Calculated properties

## monoclinic CdPb<sub>4</sub>Se<sub>3</sub>Te<sub>2</sub> (space group Cm, monoclinic)
r2SCAN results
m<sub>e</sub>*: 0.17 m_0

## orthorhombic ClF<sub>3</sub>Na<sub>2</sub>Pd (space group Amm2, orthorhombic)
PBEsol results
m<sub>e</sub>*: 1.03 m_0